| Compound | Symmetry | System | Theory | Remark | Result |
|---|---|---|---|---|---|
| monoclinic ZrO2 | P21/c | Sc on Zr's site, charge +1, spin 1, about C1 symmetry | r2SCAN on HSE06 geometries | a lower, rearranged state exists | total oxygen spin population 2.09 electrons; total scandium spin population -0.02 electrons; total zirconium spin population -0.07 electrons |
| one N2 molecule on defect-free suspended single-layer InSe | - | - | transition-state theory on r2SCAN+rVV10 | not checked against measurements; bonds of the sheet break open; rough, by a factor of ten or more; no tunnelling | log10(k/s⁻¹) for crossing the permeation barrier, per pore, from the gas at 1 bar and 25 °C -53.9; log10 of the pre-exponential factor in s⁻¹ for permeation per pore from the gas at 1 bar and 25 °C 4.8; log10(k/s⁻¹) for crossing the permeation barrier, per pore, from the gas at 1 bar and 400 °C -20.7; log10 of the pre-exponential factor in s⁻¹ for permeation per pore from the gas at 1 bar and 400 °C 5.3 |
| N diffusion along the coincidence interface of Ru(0001) with Ti(0001) | - | coincidence lattice with 16:13 surface cells, θ = 13.9°, ε(Ti) = 2.2%, 2.2% | PBEsol | the same calculation in r2SCAN missed its lab check; an idealized interface | substitutional N energy relative to the most stable N site there 2.34 eV |
| Mo_i in amorphous SrTiO3 | - | q = 0 e, averaged over the simulation cells | r2SCAN | a learned potential made the glass | Q_Bader(Mo) at the initial minimum of the migration path 1.12 e; total spin magnetic moment at the initial NEB endpoint 0.0 μB; distance from Mo to its nearest atom at the start of migration 1.94 Å; deformation energy of the glass, initial site of the hop 5.21 eV |
| ferroelectric orthorhombic HfO2 | - | F_O-La_Hf pair, charge +1, spin 1/2, on the O site with 3 Hf at a mean 2.10 Å, about C1 symmetry, nucleus: La with 7 O at 2.29 to 2.97 Å and 1 F at 2.46 Å, part of the defect, 2.31 Å from the atom with the most spin | r2SCAN on HSE06 geometries | a lower, rearranged state exists; the electron may be partly the host's own; the isotropic part lacks core polarization | isotropic HFCC for lanthanum-139 116 MHz; lanthanum-139 axial hyperfine parameter b (with A∥ = a + 2b) 52.8 MHz |
| H2O2-induced oxidation in water of the Ge–Si linkage in a GeH2(SiH3)–SiH3 cluster representing SiGe | - | reactants plus 2 explicit H2O, etchant conc. 1 M, multistep oxidative route | ωB97M-V/SMD//B3LYP-D4 | this method missed its lab check; the change with temperature is unreliable; ωB97M-V's barriers for Ge and SiGe are far above those from measured etch rates | largest free energy barrier at 80 °C measured from the reactants or any preceding minimum 150.2 kJ/mol; log10 of the per-bond transition state theory rate in s⁻¹ at 80 °C in 1 M etchant -9.3 |
| one Ca atom on free-standing monolayer 1T-PtSe2 with one Pt vacancy | - | at the transition state for passing through | r2SCAN+rVV10 | - | height above the mid-plane of the sheet -1.97 Å; QTAIM charge of Ca 1.47 e; site-projected moment of Ca (Hirshfeld scheme) 0.00 μB; total spin moment of the cell 0.0 μB; closest Ca–Pt distance 2.80 Å; closest Ca–Se distance 2.94 Å |
| clean germanium (001) surface with a 2×1 reconstruction | - | reaction SiH3CH3(g) → SiH2CH3* + H* (dissociative adsorption; SiH2CH3 goes to the Ge atom and H to the B atom) at the two atoms of one dimer (bare Ge and bare B), surface cell area 2.56 nm² | r2SCAN+rVV10 | this method missed its lab check on barriers; a barrierless path may exist; a higher saddle may lie on the way; a lower path may exist; the saddle covers only a later part of the step; the saddle covers only part of the step; the saddle may be that of another motion | barrier for the reverse reaction 1.18 eV |
| gaseous P(NMe2)3 | - | name: tris(dimethylamino)phosphine | CCSD(T)//ωB97X-D3(BJ) | not checked against measurements | VIE 7.60 eV; adiabatic ionisation potential (AIP) 6.78 eV |
| O_i point defect near the interface of a-HfO2 on a-SiO2 | - | 1.3 Å into the amorphous HfO2 from interface 1, bonded to 3 Hf at charge +1, bonded to 1 Hf + 1 Si at charge -2, Fermi level at the VBM of amorphous HfO2, against O2 molecules | HSE06 | one site in one model; the defect moves or rebonds away from this site; not checked against measurements | ΔE_f, charge state +1 1.05 eV; ΔE_f, charge state 0 1.38 eV |
| Hf0.5Zr0.5O2:(Al,Ta) in the polar Pca2₁ phase, on 6.25% and 6.25% of cation sites respectively | - | (001) film, 0% biaxial strain, Hf14Zr14Al2Ta2O64 SQS cell, single domain, axis 1 = long axis, axis 3 ∥ P (fluorite reference) | r2SCAN | not checked against measurements | elastic tensor component C44 86 GPa; elastic tensor component C55 68 GPa; elastic tensor component C66 114 GPa |
| gaseous GeH3(OSiMe3) | - | name: (trimethylsiloxy)germane | CCSD(T)//ωB97X-D3(BJ) | not checked against measurements; the ion is at best metastable | adiabatic EA -0.55 eV; VDE of the anion 1.50 eV |
| bare InP(110) | - | etch step HCl(g) → Cl (on 1 In) + H (on 1 P) (HCl splitting its H-Cl bond, starting over In and P), 1.47 nm² cell | HSE06-D3(BJ)//r2SCAN+rVV10 | its k-points omit Γ, so the gap may be too wide | theoretical electronic gap of the starting thin slab model, counting surface states 2.24 eV; highest occupied level of the slab relative to the vacuum level before reaction -5.86 eV; slab conduction band minimum (CBM) including surface states, relative to vacuum, before reaction -3.61 eV; theoretical band gap of the thin slab with adsorbed products, including surface states 2.24 eV |
| wurtzite AlN | No. 186 | As_N, μ_tot(q = +2) = 2 μB, μ_tot(q = +1) = 1 μB | HISS | the spin is unsure; such barriers missed their lab check, and real ones can be far lower | hole capture barrier from Marcus theory (initial charge state +1) 0.01 eV |
| gaseous GeH4 | - | name: germane | binary-encounter-Bethe (BEB) theory on G0W0 levels//ωB97X-D3(BJ) | this method missed its lab check | peak electron-impact total ionization cross section (TICS) 5.30 Å² |
| W2N | No. 141 | free-standing (101) slab, 1.13 nm thick,, 18-atomic-layer slab, W-terminated on both sides, each cut 0.94 Å above the next N/W layer, transport along [1-1-1] at 300 K | PBEsol + non-self-consistent spin-orbit coupling on rescaled r2SCAN geometries | not checked against measurements; functionals differ widely on its moments | ballistic conductance per unit width G/W 5.56 G₀/nm; conductance per unit cross-section in the ballistic limit 0.382 ×10¹⁵ S/m²; specific ballistic conductance (G/A) divided by its bulk value 0.473; electrical conductivity normalized to the bulk value for the same constant relaxation time 0.216 |
| Mo(110) with no preadsorbed species | - | band of the Mo-O stretch of O bonded to C and three Mo (mixed with the skeletal bend at Mo bonded to 10 Mo and O; the lower in wavenumber of 2 such; one mode per cell) at the reacting site before the step OMe* + H* → MeOH (earlier: MeOH dissociates at a bond to H), 1.1 nm² supercell | rev-vdW-DF2 | - | average length of the stretching bonds 2.223 Å |
| AlN:Mg,Zr (8.33 and 8.33 cat%, respectively), layered hexagonal structure with the layers fixed flat | - | in-plane lattice fixed to that of wurtzite (0001) at -3% biaxial strain, one Al40Mg4Zr4N48 special quasirandom structure | r2SCAN | not checked against measurements | unit-cell parameter a 3.083 Å; unit-cell parameter c 4.756 Å |
| gaseous SbH2(OtBu) | - | name: (tert-butoxo)dihydridoantimony | binary-encounter-Bethe (BEB) theory on G0W0 levels//ωB97X-D3(BJ) | not checked against measurements | electron collisional ionisation rate coefficient in a Maxwellian plasma with kT_e = 2 eV 4.7e-16 m³/s; electron collisional ionisation rate coefficient in a Maxwellian plasma with kT_e = 3 eV 3.9e-15 m³/s; electron collisional ionisation rate coefficient in a Maxwellian plasma with kT_e = 5 eV 2.6e-14 m³/s; electron collisional ionisation rate coefficient in a Maxwellian plasma with kT_e = 10 eV 1.3e-13 m³/s |
| bare (111)-oriented aluminum surface | - | ordered monolayer of the thiol C6HF5S (R-SH → RS* + ½ H2, R = pentafluorophenyl), packing density 3.63 molecules/nm², 2 per supercell | rev-vdW-DF2 | this kind of calculation missed its lab check | molecular layer thickness, taken as the vertical distance from the uncoated surface's top atom to the layer's top atom, H not counted 6.8 Å |
| a-GaZnO (Ga:Zn = 1:1) | - | O atom (bonded to 1 Ga and 2 Zn; to 1 Ga and 3 Zn without the defect; 2.85 Å from the defect) at interstitial H (charge -1; as H on metal; nearest metals Zn at 1.7 Å, Zn at 1.8 Å, Zn at 2.3 Å, Zn at 2.4 Å and Zn at 2.7 Å) | HSE06 on r2SCAN geometries | such values missed their lab check; a learned potential made the glass; usually not the lowest form at this charge; includes a lasting rearrangement of the glass | NQCC C_Q for ¹⁷O -3.73 MHz |
| product complex of the vapor-phase ligand redistribution Ta(CH3O)5 + Al(CH3)3 → Ta(CH3O)4(CH3) + Al(CH3O)(CH3)2 | - | multiplicity: singlet | ωB97X-D3(BJ) | - | Al–O separation for the bond created by the reaction 1.83 Å; bond order (Mayer) of the Al–O bond formed on going from reactants to products 0.66 |
| a single Mg adatom at an A step (with a square microfacet) of Ti(0001) | - | - | PBEsol | - | nearest-neighbor Ti distance at the step foot 2.87 Å; magnitude of the Hirshfeld spin moment at the step's foot 0.00 μB |
| GaP (F-43m) with Se replacing 1.56% of the P atoms (3.9×10²⁰ cm⁻³) | - | regularly spaced neutral dopants, constrained to the pristine r2SCAN cell, no SO coupling | r2SCAN | not checked against measurements | Fermi energy measured from the bottom of the conduction band for rigid filling of the undoped host bands with as many electrons 0.141 eV; rigid-band density of states at the Fermi level of the undoped host at the same electron concentration 4.3e+21 per eV per cm³ |